At the DFT (LDA) level, Cr₂MoO₉ (Cmmm, orthorhombic) (remark: doubtful: it includes the strain energy of another functional's geometry) shows an energy of formation of -1.81 eV per atom.

According to DFT-PBE, Ga₂InN₃ (Immm, orthorhombic) has a volume of 10.9 Å³ per atom.